DFT results

Crystal  Symmetry  Case  Method  Lowest Γ-point optical phonon frequency (r2SCAN, negative if imaginary) [1/cm]  max. phonon frequency at q = 0 (r2SCAN, without NAC) [1/cm]  Lowest cell-doubling phonon frequency (r2SCAN, negative if imaginary) [1/cm]  Frequency of the leading phonon instability in r²SCAN (negative, 0 if no mode is unstable) [1/cm]  max. phonon freq. (r2SCAN) [1/cm]  Mean phonon wavenumber at the r²SCAN level [1/cm]
LaGaTe2  P21/m  element: Ga  r2SCAN+rVV10, harmonic  54  189  31  0  197  99
FeSi-type PdAl  -  -  r2SCAN, harmonic  132  339  90  0  360  206